Simulation summary

Ti2Ta3C5 (space group C2/m, monoclinic); PET-OMat-S (machine-learned potential); volume 11 Å³ per atom
RuPdZn2 (space group Pmm2); DFT (LDA); density of states within about 0.2 eV of the Fermi level 0.706 states/eV per atom; mean Fermi velocity 3.692 10⁵ m/s; shear modulus (Hill average) 73.75 GPa; Young's modulus (Hill average) 197.2 GPa; Poisson's ratio (Hill average) 0.337; longitudinal speed of sound in a polycrystal 5.343 km/s
cubic Rb2SiF6 (space group Fm-3m), +0.5% uniaxial strain along [001]; PET-OMAD-S (machine-learned potential); energy relative to the unstrained cell 0.027 meV/atom; uniaxial stress, positive in tension 0.105 GPa
Si5Ge3 (space group P-43m, cubic), at 0.5 GPa; GFN1-xTB (tight binding); volume 23 Å³ per atom
Mg8S7Se (space group P3m1, trigonal), -0.5% uniaxial strain along [0001]; DFT-PBE; mean electron mass 0.25 electron masses
gamma-trisilicon tetranitride (space group Fd-3m, cubic); DFT-PBE (remark: doubtful: it includes the strain energy of another functional's geometry); energy relative to the P31c structure 136.2 meV/atom
yttrium sesquioxide (space group R-3c, rhombohedral); DFT-PBEsol; calculated band gap 4.4 eV [lab value: Y2O3 (Ia-3): band gap = 5.6 eV (approximate)]
GaAuO2 (space group P3m1, trigonal), on the lattice of AgGaO2; DFT-r2SCAN; mean Fermi velocity 1.375 10⁵ m/s
HgMgH3F (space group Amm2, orthorhombic), at 8 GPa; PW91; calculated smallest direct gap 1.224 eV
PbHgBa (space group C2/m, monoclinic); DFT-r2SCAN; volume 33 Å³ per atom
CdMgTe2 (space group P3m1, trigonal); DFT-PBE; density 4.631 g/cm³; mean distance to the nearest neighbour 2.829 Å; lattice constant a 4.633 Å; lattice constant c 7.561 Å; mean distance from the Te site to its 4 nearest neighbours 2.837 Å
manganese tetraphosphide (space group I4/mmm, tetragonal), started as Immm; DFT-PBEsol (remark: not the ground state); net moment 0.3 μB per atom